At the HSE level, orthorhombic ordered LaP$_{0.8}$As$_{0.2}$ (No. 71) (remark: doubtful: the gap is so narrow that the bands may be crossed or inverted) shows a computed VBM–CBM gap of 0.1 eV.